compound, symmetry, theory, states at the Fermi level [per eV per atom]
Ca2PdPtSn4, Amm2, r²SCAN, 0.31
tetragonal CaLaRu₂Sn₂, "P4mm, No. 99", r²SCAN, 0.59
cubic La₆Mg₂₃Se, "Fm-3m, No. 225", r²SCAN, 0.67
cubic CsCd₁₃, "Fm-3c, No. 226", r²SCAN, 0.21
tetragonal Ca₂CuAu₄Al₃, "P-4m2, No. 115", r²SCAN, 0.44
RuO2, Pa-3, r²SCAN, 0.41
tetragonal La₄MgIn₃, "I4/mmm, No. 139", r²SCAN, 0.86
orthorhombic Ba₂Ir₃As₄, "Fmmm, No. 69", r²SCAN, 0.72
Ti5Rh3, P4/mmm, r²SCAN, 0.68
hexagonal BaNi₃Si₂, "P6₃/mmc, No. 194", r²SCAN, 0.59
monoclinic Sr₂Au₉Al₃, "C2/c, No. 15", r²SCAN, 0.34
Y2AuAl, P4/mmm, r²SCAN, 0.64
orthorhombic YPtZn₂, "Cmcm, No. 63", r²SCAN, 0.54
tetragonal Sc₃Ir₂Pd, "P4/mmm, No. 123", r²SCAN, 0.35
tetragonal Mg₆ZnGa, "I4/mmm, No. 139", r²SCAN, 0.36
tetragonal MnCu₁₂Zn₃, "P4/mmm, No. 123", r²SCAN, 0.30